DFT results

ZnAl2S4 (zinc aluminum sulfide) (Cmc21, No. 36) | r2SCAN | shear modulus G 13 GPa | elastic modulus 33 GPa
Co3ZrO5 (Pca21) | r²SCAN+U | formation enthalpy -2.08 eV/atom
Cu3ZnBeO5 (copper zinc beryllium oxide) (Cm, No. 8) | r²SCAN+U | calculated smallest valence-to-conduction band separation at the same k-point 1.30 eV
SnC (tin carbide) (P21/m, No. 11) | r²SCAN+rVV10 | magnetic moment 0.01 μ_B/atom
Ac5Ge8 (actinium germanide) (Fdd2, No. 43) | HSE06 | calculated energy gap 0.00 eV
Cu3Ga2P4 (copper gallium phosphide) (R-3m, No. 166) | r²SCAN+rVV10 | magnetic moment 0.00 μ_B/atom
O7RuTeTi (P-1, No. 2) | r²SCAN+rVV10 | magnetic moment 0.00 μ_B/atom
La3Au5Si2 (lanthanum gold silicide) (Cm, No. 8) | r2SCAN | ρ 10.46 g cm⁻³ | energy above the convex hull of competing phases 25 meV per atom | E_coh 4.67 eV/atom | DOS at EF 0.44 per eV per atom
Ti6Mn5Ir intermetallic (Immm, No. 71) | r2SCAN | shear modulus G 71 GPa | elastic modulus 179 GPa
CaNiIn2O5 (calcium nickel indium oxide) (Pmc21, No. 26) | r²SCAN+U | ρ 6.28 g cm⁻³ | energy above the convex hull of competing phases 41 meV per atom
CaC2 (calcium carbide) (P-1, No. 2), (11-1)-oriented surface | r2SCAN | γ_surf 0.71 J m-2
Co2Ni4Si3 (cobalt nickel silicide) (Pnma, No. 62) | r2SCAN (remark: the magnetic order is undecided) | largest atom-resolved magnetic moment 0.31 Bohr magnetons | volume magnetization μ0M 0.08 T | spin polarization ratio at the Fermi energy (absolute value) 31 % | energy gain of the FM state over the most stable alternative spin configuration 1 meV per magnetic atom
AlO4P (I41/amd, No. 141) | DD-r²SCANH | calculated energy gap 9.59 eV; vs lab value: AlO4P (phase not stated): optical gap = 8.1 eV
La2NiO5 (lanthanum nickel oxide) (Pc, No. 7) | r²SCAN+U (remark: the magnetic order is undecided) | magnetic moment 0.12 μ_B/atom
CoAgSnGe2 (cobalt silver tin germanide) (P1, No. 1) | the learned potential PET-OMATPES, at its own relaxed structure and not DFT's | equilibrium volume predicted by a machine-learned interatomic potential 20.17 Å^3/atom | formation energy ΔEf with structures relaxed and evaluated by a machine-learned interatomic potential 0.042 eV/atom | machine-learned force field energy above the hull of competing phases at MLFF-optimised geometries 84 meV per atom
MgFeInO4 (magnesium iron indium oxide) (P2/m, No. 10) | r²SCAN+U | cell volume per atom 11.8 Å^3/atom
Cu4WO5 (P42/mcm) | r2SCAN | magnetic moment 0.00 μ_B/atom
KBe4P3 (potassium beryllium phosphide) (P4/mmm, No. 123) | r2SCAN | shear modulus G 40 GPa | elastic modulus 97 GPa
SrVF4 (strontium vanadium fluoride) (Cmc21, No. 36) | r²SCAN+U | cell volume per atom 14.3 Å^3/atom
Mn2Rh12P7 (manganese rhodium phosphide) (P-6, No. 174) | r2SCAN | largest atom-resolved magnetic moment 4.33 Bohr magnetons | volume magnetization μ0M 0.39 T | spin polarization ratio at the Fermi energy (absolute value) 31 % | energy gain of the FM state over the most stable alternative spin configuration 7 meV per magnetic atom
AcRhO3 (actinium rhodium oxide) (Pm-3m, No. 221) | r2SCAN | first-stage gravimetric O2 release capacity 6.3 %
YSc4N5 (yttrium scandium nitride) (I4/m, No. 87) | r2SCAN | formation enthalpy -2.09 eV/atom
LaCoHf2N4 (lanthanum cobalt hafnium nitride) (P2/c, No. 13), without spin polarization | r2SCAN | cell volume per atom 12.6 Å^3/atom
Sc2Ge5 (scandium germanide) (Imma, No. 74) | r2SCAN | ρ 5.20 g cm⁻³ | energy above the convex hull of competing phases 39 meV per atom | E_coh 4.39 eV/atom | DOS at EF 0.31 per eV per atom